Computed values

With PBEsol, we obtain for a neutral Sc vacancy (site 1 of 3) in Sc3Zn2InO8 (space group Cm) (28-atom cell) a total magnetization of the cell of 3 μ_B and a largest on-site spin moment of 0.225 μ_B. With HSE06+D3(BJ), we obtain for Si on the As site (next to 4 Al) in trigonal Al2 As2 Ga1 P1 (space group No. 156) (1 in every 8 substituted) (remark: doubtful) a total magnetization of the cell of 0.000 μ_B and a largest on-site spin moment of 0.000 μ_B.